Computed values

Within rev-vdW-DF2//r²SCAN+rVV10, the reaction NH2N(CH3)2(g) → NH2* + N(CH3)2* (dissociative adsorption; NH2 goes to the N atom and N(CH3)2 to the Ga atom) at two top atoms that face each other across a trough (bare Ga and bare N) on clean GaN(10-10) (1.32 nm² cell) (remark: not checked against measurements) is found to have an adsorption energy before reaction (negative if bound) of -2.10 eV and a reaction energy (from the separated reactants to the product) of -1.31 eV. The reaction O-SiHCl(OH)* + H2O → O-SiH(OH)2* + HCl (co-reactant's ligand exchange; following O-H* + SiHCl3 → O-SiHCl2* + HCl and then O-SiHCl2* + H2O → O-SiHCl(OH)* + HCl; the grafted Si is bonded to one O of the surface) on α-cristobalite SiO$_{2}$(101) surface with 4.9 single silanol groups/nm² (1.63 nm² surface cell) was studied in HSE06-D3(BJ)//r²SCAN+rVV10 (remark: not checked against measurements), where its adsorption energy before reaction (negative if bound) equals -0.76 eV, its reaction energy (from the separated reactants to the separated products) equals 0.03 eV, its reaction energy (from the separated reactants to the separated products, at the best site found) equals -0.16 eV, its reaction energy (from the separated reactants to the adsorbed products, before desorption) equals -0.42 eV and its desorption energy of the gaseous product equals 0.44 eV. An O atom (bonded to 3 In and 1 Zn; 3.60 Å from the defect) at an O vacancy holding one H (charge +1; as H on metal; the missing O was bonded to 3 In; nearest metals In at 1.7 Å, In at 2.0 Å, In at 3.3 Å, Zn at 3.5 Å and In at 3.6 Å) in amorphous In-Zn-O with In:Zn = 2:1 was studied in r2SCAN meta-GGA (remark: not checked against measurements; a learned potential made the glass; includes a lasting rearrangement of the glass; without the cell's charged background, about 0.2 eV higher per unit of positive charge; with the core hole its sign may differ), where its initial-state O 1s binding-energy shift (relative to its element's mean in the defect-free film) equals -0.25 eV and its initial-state O 1s binding-energy shift (relative to the same atom without the defect) equals -0.22 eV. Within DFT-LDA, a two-dimensional GeSe monolayer with the SnS-type lattice (at -2% strain along the zigzag axis with the other axis held, in a form that is relaxed from a start with the two planes slid opposite ways, and the metals close together between the chalcogens, on the polar form's lattice) (remark: not checked against measurements) is found to have an energy relative to the polar form of 84.36 meV per 4-atom cell. Within r2SCAN meta-GGA, an In atom (bonded to 4 O; to 5 O without the defect; 3.11 Å from the defect) at interstitial H (charge -1; as a hydroxyl; nearest metals Ga at 2.4 Å, Ga at 2.5 Å, In at 3.1 Å, Ga at 3.3 Å and Ga at 3.3 Å) in amorphous In-Ga-Zn-O (In:Ga:Zn = 1:2:1) (remark: such values missed their lab check, which had only other elements; a learned potential made the glass; metals trap two of the electrons, and in HSE06 such forms are almost never as stable as charge +1; includes a lasting rearrangement of the glass) is found to have a quadrupole coupling C_Q of ¹¹⁵In of 347 MHz and a field-gradient asymmetry η of 0.31. A surface Co atom (bonded to H and 9 Co; level with the adsorbate-free surface's top heavy atom; one of 2 alike) beside the adsorbed product of the step AlHMe2 → AlMe2* + H* on bare Co(0001) surface (areal coverage of 1.19 per square nanometer) was studied in RPBE ΔSCF on r²SCAN+rVV10 geometries (remark: its lab check passed, but had no case like this; its calibration, in a metal, may not carry over; the product may have lower forms; about the mean of a spin-split line), where its core-level Co 2p3/2 binding energy (from the Fermi level, calibrated to one measured line) equals 778.16 eV. Within HISS, interstitial hydrogen near the interface between amorphous Al$_{2}$O$_{3}$ and monolayer WSe$_{2}$ (0.4 Å into monolayer WSe$_{2}$ from interface 2, bonded to 1 O in charge state +1 and to 1 Al in charge state -1) (remark: one site in one model; includes a wider rearrangement of the stack; not converged with the cell's size; its depth differs with its charge; the same calculation in HSE06 missed its lab check) is found to have a transition level above valence band of monolayer WSe2 (+1/-1) of 1.38 eV. Within r2SCAN meta-GGA, Ti substituting for Ni at the coincidence interface of NiAl(110) with bcc Ta(110) (most stable site, solute coverage 1 per 0.70 nm², surface-cell ratio 2:3, rotation angle 0°, Ta strain 0.1% and 0.1%) (remark: an idealized interface, with no sites tried inside the Ta) is found to have a shortest Ti-Al distance from the solute of 2.61 Å, a shortest Ti-Ta distance from the solute of 2.64 Å, a shortest Ti-Ni distance from the solute of 2.88 Å, a Bader charge of the Ti solute of 0.82 e, a Hirshfeld magnetic moment of the Ti solute of 0.00 μB and a Voronoi volume of the Ti solute of 14.8 Å³. Within DD-PBE0 on HSE06 geometries, an interstitial Pt atom in corundum (aluminium oxide) (charge +1, spin 1/2, about C1 symmetry, nucleus: Al with 6 O at 1.84 to 2.01 Å, 4.0 Å from the atom with the most spin) is found to have a quadrupole coupling eQVzz/h of ²⁷Al of 2.42 MHz and a net spin on the atom (in its Voronoi cell) of 0.005 electrons. the reaction NiCp(NO)* → Ni(cyclo[CCHCHCHCH])(NO)* + H* on Ni-terminated δ-Ni2Si(100) (axes b < a < c) was studied in rev-vdW-DF2 (remark: this method missed its lab check; an adsorbate's ring lies on the surface, and has nearly left its metal), where its activation barrier from the adsorbed reactant equals 1.07 eV. Within harmonic transition-state theory on r²SCAN+rVV10//rev-vdW-DF2, the dissociation of adsorbed CH$_{3}$CH(CH$_{3}$)OH into adsorbed CH$_{3}$CH(CH$_{3}$)O and H on Br-precovered Mo(110) (5.3 Br atoms per nm²) (1.12 nm² surface supercell) (remark: the same calculation in rev-vdW-DF2 missed its lab check on clean surfaces' barriers; any barrier to entering the layer is left out; may be too fast, as any rise to the separated fragments isn't counted) is found to have a log10 of the reaction probability per collision from the gas (300 °C, if the layer doesn't block it) of -0.1. An ordered monolayer of the aminosilane C22H49NSi (O-H* + R-SiMe2(NMe2) → O-SiMe2R* + HNMe2, R = octadecyl) on hydroxylated m-HfO$_{2}$($\bar{1}$11), 2.3 terminal OH nm⁻² and 2.3 bridging OH nm⁻² (coverage 2.29 molecules nm⁻², 1 per surface cell) was studied in optB88-vdW on rev-vdW-DF2 geometries (remark: not checked against measurements), where its reaction energy per molecule (from the uncoated surface and the gas, negative if favourable) equals -3.09 eV. Within PBEsol ΔSCF on HSE06 geometries, a Si atom (bonded to 3 O at 1.60 to 1.64 Å and 1 N at 1.85 Å; bonded to the added N; 1.3 Å into the amorphous SiO2 from the interface) at an O vacancy with added N (charge +3; 0.6 Å into the amorphous SiO2 from the interface) in a stack of m-HfO$_{2}$(001)/a-SiO$_{2}$ heterostructure (remark: atoms' shifts narrowly missed their lab check; one small model of the interface; includes a wider rearrangement of the stack; atoms move off their sites; the atoms were relaxed in a higher electronic state; a final state kept from drawing electrons into an empty level; the frozen core made Si's shifts 12% too large in test molecules) is found to have a core-level Si 2p binding-energy shift (relative to the same atom without the defect) of 1.01 eV, an initial-state part of the Si 2p shift (relative to the same atom without the defect) of 1.25 eV and a final-state (screening) part of the Si 2p shift (relative to the same atom without the defect) of -0.24 eV. Within ωB97X-D3(BJ), the homogeneous gas reaction in which TiHF$_{3}$ and SiH$_{4}$ swap ligands to yield TiH$_{2}$F$_{2}$ and SiH$_{3}$F is found to have a Ti-H distance (new bond in the first product) of 1.68 Å, a Ti-H Mayer bond order (new bond in the first product) of 0.97, a Hirshfeld charge on the Ti in the first product of 0.68 e, a Si-F distance (new bond in the second product) of 1.61 Å, a Si-F Mayer bond order (new bond in the second product) of 1.06 and a Hirshfeld charge on the Si in the second product of 0.43 e. An O atom (bonded to 1 In and 2 Ga; to 2 In and 2 Ga without the defect; 2.53 Å from the defect) at interstitial H (charge -1; as H on metal; nearest metals In at 1.7 Å, In at 2.7 Å, In at 2.9 Å, In at 3.3 Å and In at 3.4 Å) in amorphous In-Ga-O with In:Ga = 2:1 was studied in LAK on r²SCAN geometries (remark: such values missed their lab check; a learned potential made the glass; usually not the lowest form at this charge; includes a lasting rearrangement of the glass), where its quadrupole coupling C_Q of ¹⁷O equals 6.08 MHz. oxygen vacancy in amorphous tin–zinc oxide (Sn:Zn atomic ratio 1:1) (averaged across sites, E$_{F}$ at the CBM, relative to half the O$_{2}$ energy) was studied in r2SCAN meta-GGA (remark: a learned potential made the glass; not checked against measurements), where its formation energy (charge +2) equals 2.95 eV. Within r²SCAN+rVV10, the ligand transfer F* + SiCl(CH3)3 → Cl* + SiF(CH3)3, which hands Cl to a top Zr atom (originally bonded to 6 F) on (100) surface of β-ZrF$_{4}$ (surface unit cell of 1.54 nm²) (remark: this method missed its lab check on barriers; a lower path may exist; a more strongly bound state lies off this path) is found to have an overall barrier (largest rise from any state to a later one, desorption included) of 1.00 eV. BaTiO$_{3}$ in the perovskite structure with 1 Mg and 2 La substituting for Ti and Ba, respectively, per 8 f.u. (lowest-total-energy arrangement found, relaxed lattice and positions, Amm2, c ≥ b ≥ a in pseudocubic axes) was studied in DFT-LDA (remark: the same calculation in PBEsol on the r2SCAN+rVV10 structure missed its lab check), where its optical permittivity along a equals 6.13, its optical permittivity along b equals 5.95 and its optical permittivity along c equals 5.95. the reaction Al(CH3)3(g) + 1/3 [CuCl]3(g) → Cu(s) + Al(CH3)2Cl(g) + CH3(g) was studied in optB88-vdW//rev-vdW-DF2 (remark: this method missed its lab check, putting depositions too far uphill), where its electronic reaction energy equals 0.34 eV, its reaction free energy with each gas at 1 bar (200 °C) equals -0.14 eV, its reaction free energy with each gas at 1 bar (300 °C) equals -0.23 eV and its reaction free energy with each gas at 1 bar (400 °C) equals -0.31 eV. Within ωB97M-V/SMD//B3LYP-D4, intermediate IM2 in the attack of H$_{3}$PO$_{4}$ on SiF$_{3}$-OSiF$_{3}$ (a molecular model of SiO$_{2}$) leading to Si–O cleavage in water (3 further explicit waters, etchant at 1 mol/L, associative path; at this point: adduct) is found to have a Si-O Wiberg bond order (bond to the leaving group) of 0.55, an intrinsic atomic orbital charge on the central Si of 1.96 e and an intrinsic atomic orbital charge on the leaving O of -1.02 e. Within binary-encounter-Bethe (BEB) theory on Hartree-Fock orbitals with an ωB97M-V threshold, gaseous GeCl2(NMe2) (name: dichloro(dimethylamido)germanium) (remark: this method missed its lab check; its ionization threshold is unsure) is found to have a peak total electron-impact ionization cross section of 16.5 Å². the surface reaction HF(a) → F(a) + H(a) over Si-terminated Mo$_{3}$Si(110) precovered by F at 17.7 per nm² (1.35 nm² surface supercell) was studied in harmonic transition-state theory on rev-vdW-DF2 (remark: this method missed its lab check on clean surfaces' barriers; the surface itself rearranges; the layer rearranges into a higher form than its reference, and a lower one may exist; the barrier may be too high, as the path starts above the reactants' lowest state), where its log10 of the backward rate constant in s⁻¹ (300 °C, per site at unit coverages) equals -0.6. Within harmonic transition-state theory on RPBE//rev-vdW-DF2, the reaction CHCHO* → CHCO* + H* on Ir(100) (remark: the saddle has no imaginary mode on a rigid slab; the saddle is mainly another motion than the bond's breaking) is found to have a log10 of the forward rate constant in s⁻¹ (200 °C) of 8.3, a log10 of the forward rate constant in s⁻¹ (300 °C) of 9.2, a log10 of the forward rate constant in s⁻¹ (400 °C) of 9.8 and a log10 of the backward rate constant in s⁻¹ (300 °C, per site at unit coverages) of 3.5. the aqueous cleavage of the Si-C bond of SiF3-CH=CH2 (a cluster model of a low-k film, as made or after a plasma) by F⁻ (microsolvated by 3 extra waters, 1 mol/L etchant, associative route, not the most favorable path found) was studied in DLPNO-CCSD(T)/CBS//B3LYP-D4 plus ωB97M-V/SMD solvation (remark: this method missed its lab check; rough, as a constrained structure stands in for a saddle), where its Gibbs energy barrier at 25 °C (largest rise from the reactants or any minimum reached first) equals 127.1 kJ/mol.